tetragonal Ag₂MgGeTe₄ (#82), temperature: 300 | DFT-HSE06 | largest principal value of the lattice thermal conductivity tensor at 300 K (HSE06, phonon BTE): 1.20 W/m-K | average lattice thermal conductivity without isotope scattering at 300 K from the Boltzmann transport equation using HSE06: 1.19 W/m-K | fractional four-phonon scattering rate Γ4/Γ_tot of heat-carrying phonons at 300 K from the HSE06 Boltzmann transport equation (BTE): 22.3 % | Λ50 at 300 K (phonon BTE, HSE06): 67.8 nm | a-axis lattice thermal conductivity at 300 K (BTE, HSE06): 1.17 W/m-K | κ_lat along the b axis at 300 K from the phonon Boltzmann equation in HSE06: 1.17 W/m-K
rhombohedral YZrN₂ (#166), spin-orbit: if heavy | anisotropic Eliashberg theory in r2SCAN | anisotropic Eliashberg Tc (r2SCAN, with any spin-orbit correction): 2.0 K
Ti(SeO3)2 (P21/c) | DFT-r2SCAN | total magnetic moment per atom: 0.00 Bohr magnetons per atom
La3AlC3 (Pnma) | DFT-r2SCAN | calculated Eg: 0.00 eV
rhombohedral Sc₃N₂ (#166) | DFT-r2SCAN | mean atomic volume: 14.2 A^3/atom
tetragonal Na₄CrO₅ (#79) | DFT-r2SCAN | lattice contribution to the thermal conductivity at 300 K, maximized over direction (Boltzmann equation, r2SCAN functional): 3.18 W/m-K
4H hexagonal Ag | phonons alone in r2SCAN, at 300 K | electron λ_mfp (300 K, r2SCAN, any SOC correction applied): 45.4 nm | phonon contribution to the electrical resistivity at 300 K at the r2SCAN level, with any spin-orbit coupling (SOC) correction included: 1.96 micro-ohm cm
monoclinic KNd₂NbO₆ (#12) | DFT-HSE06 (remark: 4f levels left out) | calculated smallest direct gap: 5.26 eV | calculated energy gap including spin-orbit interaction: 5.13 eV
trigonal Ba₈Zr₃Sb₄O₂₄ (#164) | MPB, on r2SCAN with the gap of HSE06 | lower wavelength bound of a waveguide's anomalous-dispersion regime: 579 nm
tetragonal Fe₈Ga(101) surface (#139) | DFT-r2SCAN | surface formation energy: 2.26 J m⁻²
triclinic Ti₂ON₂ (#1) | DFT-r2SCAN | crystallographic density Dx: 4.43 g/cm3 | ΔE vs. competing phases: 59 meV per atom | E_coh per atom: 6.49 eV per atom
Sc4Ir7Ge6 (Im-3m) | DFT-r2SCAN | crystallographic density Dx: 12.05 g/cm3 | ΔE vs. competing phases: -109 meV per atom | E_coh per atom: 6.18 eV per atom | total density of states (TDOS) at EF: 0.38 per eV per atom
orthorhombic ThW₂SiC (#63) | DFT-r2SCAN | mean atomic volume: 16.9 A^3/atom
monoclinic NiPdSi₂ (#11) | isotropic Eliashberg theory in PBEsol | Tc (isotropic Migdal–Eliashberg): 0.0 K
BaRhSn4 (Pmma) | DFT-r2SCAN | ΔEf: -0.42 eV per atom
hexagonal HfRhSn (#190) | DFT-r2SCAN | bulk modulus B0: 162 GPa